With ωB97X-D3(BJ), we obtain for the gas-phase formation of W(CH3)4(OH)2 and CH4 from W(CH3)5(OH) and H2O by protonolysis a R_W–C (reacting bond in reactant 1) of 2.18 angstrom, a Mayer bond order of the first reactant's reacting tungsten–carbon bond of 1.03, a Hirshfeld charge q_W in reactant 1 of 0.67 e, a H–O bond length (reacting bond, second reactant) of 0.96 angstrom and a second-reactant Mayer bond order for the H–O bond that undergoes reaction of 1.00.